Cd1 I4 Nb1 [C2/m], at the lattice parameters of VCdI<sub>4</sub>; r2SCAN+D3(BJ) (remark: doubtful: the cells may be in different spin or electronic states, so their differences needn't come from the stated change); lowest q = 0 optical phonon frequency ν<sub>opt</sub> (minus sign if imaginary) 45.63 cm^-1
ordered Mg<sub>0.5</sub>Cd<sub>0.5</sub>Te [R3m], uniaxially strained by -3% along [0001]; r2SCAN0; calculated band-gap energy 3.00 eV
IrRhPt10 [I4/mmm], -1.5% biaxial strain in the (001) plane; mBEEF; electronic DOS in a window of about ±0.4 eV centered on the Fermi energy 1.419 states/eV per atom
Nb1 P1 [I4<sub>1</sub>md]; DFT (PBEsol); electronic DOS in a window of about ±0.4 eV centered on the Fermi energy 0.256 states/eV per atom
Ge1 O4 Zr1 [Cmmm]; PBEsol on HSE06 bands+SOC; electron mobility (directional average, 300 K) 198.1 cm² V⁻¹ s⁻¹; mean μ<sub>e</sub> in the strained plane at 300 K 236.1 cm² V⁻¹ s⁻¹; μ<sub>e</sub> at 300 K (⊥ strained plane) 122.2 cm² V⁻¹ s⁻¹
Ba1 Br6 La1 Na1 [P3]; DFT (PBEsol); calculated band-gap energy 3.12 eV
Fe5 Pt1 [Cmmm]; rVV10 (remark: doubtful: it includes the strain energy of another functional's geometry); ΔH<sub>f</sub> -0.01 eV per atom
SrCuIn2Ge [I4mm]; hybrid DFT (HSE06); average volume per atom 23.3 Å^3/atom